When Pb6S2Te3Se (Cm, no. 8) is calculated with vdW-DF-cx (remark: doubtful: it includes the strain energy of another functional's geometry), the E_mix (ref. Pb3STe2 and Pb3SSe2, both P-3m1) is 5.119 meV/atom.